Within r2SCAN+rVV10, the band of the bend of OH bonded to Hf and Si (one mode per cell) at the reacting site after the step Ge-O-H* + HfCl4 → Ge-O-HfCl3* + HCl (earlier: GeCl4 binds at O-H and loses Cl as HCl, then H2O replaces the grafted group's Cl with OH, releasing HCl (three times)) on alpha-cristobalite SiO$_{2}$ (101) surface carrying 4.9 × 10¹⁴ single silanols/cm² (1.6 nm² cell) (remark: such values missed their lab check in r2SCAN+rVV10; the product may have lower forms) is found to have a harmonic vibrational wavenumber ν̃ of 1227 cm⁻¹ and a harmonic frequency ω of the deuterated analog (D for H) of 926 cm⁻¹.